| formula | symmetry | theory | V/N [Å^3/atom] |
|---|---|---|---|
| cubic Ir3Pt | Pm-3m | PET-OMAD-S (machine-learned potential) | 14.3 |
| tetragonal WMo | P4/nmm | PET-OMAD-S (machine-learned potential) | 15.5 |